DFT results

* HfSi$_5$N$_8$ (space group I$\bar{4}$): G0W0+BSE RI at 589 nm (incl. excitons) 2.287
* titanium tritelluride (space group P4/mmm): SCAN+rVV10 formation energy from the elements -0.2 eV atom⁻¹